First-principles data

Q: What does HSE06 ΔSCF on r2SCAN+rVV10 geometries give for a surface Hf atom (bonded to 3 O, 3 F and H, and to C and Zn of the adsorbate; 2.6 Å below the adsorbate-free surface's top heavy atom) beside intact adsorbed ZnEt2 on amorphous HfO2 with 6.7 F per nm² (coverage 0.84 per nm²) (remark: its lab check passed, but had no case like this; one small patch, and a learned potential made the glass; the surface is metastable, as it has a lower form; its calibration, in a metal, may not carry over; a bond of the surface opens; less sure for a transition metal in a compound)?
A: The Hf 4f7/2 binding energy (referenced to the vacuum level of the adsorbate-free surface, calibrated to one measured line) is 22.49 eV.